boron nitride [#42] was studied in PET-OMAD-S (machine-learned potential) (remark: doubtful: it includes the strain energy of another functional's geometry), where its ΔE (vs. P63/mmc phase) equals -5.19 meV per atom. rhombohedral graphite (carbon) (initial space group C2/m) was studied in GFN1-xTB (tight binding), where its ΔE (vs. P63/mmc phase) equals 0.37 meV per atom. MnSb [P63/mmc] (started as Pnma) was studied in SevenNet-l3i5 (machine-learned potential), where its ΔE (vs. P63/mmc phase) equals 0.00 meV per atom. rock-salt HfN [Fm-3m] was studied in PET-OMat-S (machine-learned potential), where its ΔE (vs. P63/mmc phase) equals -30.87 meV per atom.